DFT results

gallium indium tin oxide glass (In/(Ga+In+Sn) = 0.35, Sn/(Ga+In+Sn) = 0.19); r²SCAN+rVV10 (remark: a learned potential made the glass; this method failed its lab check; its conductivities tend to be low); Allen-Feldman thermal conductivity at 300 K 0.785 W/(m K); thermal diffusivity at 300 K 0.314 mm²/s
Ta<sub>0.78</sub>Y<sub>0.22</sub>O<sub>x</sub> glass; r²SCAN+rVV10 (remark: a learned potential made the glass; this method failed its lab check; its conductivities tend to be low); Allen-Feldman thermal conductivity at 300 K 0.773 W/(m K); thermal diffusivity at 300 K 0.327 mm²/s
amorphous As24Ga14Sb14Se48; r²SCAN+rVV10 (remark: a learned potential made the glass; this method failed its lab check; its conductivities tend to be low); Allen-Feldman thermal conductivity at 300 K 0.168 W/(m K); thermal diffusivity at 300 K 0.120 mm²/s
silicon-nitrogen glass (57 at.% Si and 43 at.% N, 2.510 g/cc); r²SCAN+rVV10 (remark: a learned potential made the glass; this method failed its lab check; its conductivities tend to be low); Allen-Feldman thermal conductivity at 300 K 0.959 W/(m K); thermal diffusivity at 300 K 0.533 mm²/s
Si<sub>0.5</sub>La<sub>0.25</sub>Zr<sub>0.25</sub>O<sub>1.88</sub> glass; r²SCAN+rVV10 (remark: a learned potential made the glass; this method failed its lab check; its conductivities tend to be low); Allen-Feldman thermal conductivity at 300 K 0.693 W/(m K); thermal diffusivity at 300 K 0.335 mm²/s
silicon aluminum oxynitride glass (Si<sub>0.73</sub>Al<sub>0.27</sub>O<sub>0.607</sub>N<sub>0.839</sub>); r²SCAN+rVV10 (remark: a learned potential made the glass; this method failed its lab check; its conductivities tend to be low); Allen-Feldman thermal conductivity at 300 K 1.27 W/(m K); thermal diffusivity at 300 K 0.604 mm²/s
Ta<sub>0.61</sub>Bi<sub>0.39</sub>O<sub>2.11</sub> glass; r²SCAN+rVV10 (remark: a learned potential made the glass; this method failed its lab check; its conductivities tend to be low); Allen-Feldman thermal conductivity at 300 K 0.603 W/(m K); thermal diffusivity at 300 K 0.277 mm²/s
Te<sub>0.5</sub>Se<sub>0.45</sub>As<sub>0.05</sub> glass; r²SCAN+rVV10 (remark: a learned potential made the glass; this method failed its lab check; its conductivities tend to be low); Allen-Feldman thermal conductivity at 300 K 0.142 W/(m K); thermal diffusivity at 300 K 0.117 mm²/s